Simulation summary

Task: estimate the r2SCAN+rVV10 result for N2O on hydroxylated rutile SnO2(110) (4.7 terminal OH, 4.7 bridging OH per nm²) (undissociated, 0.78 molecules/nm²).
Answer: shortest nonbonded distance from adsorbate O to surface H 2.36 Å, largest change in N-O bond length on adsorption 0.002 Å and largest change in N-N bond length on adsorption -0.002 Å